Within HSE06 at r2SCAN's lattice, a F–Zn defect pair (F(i)–Zn(Ga)) in wurtzite GaN in P63mc (q = 0, point group C1) (remark: the structure may be metastable in r2SCAN) is found to have a bond length r(F–N) at the defect centre (72-site cell, one-point Brillouin-zone sampling) of 1.472 Å.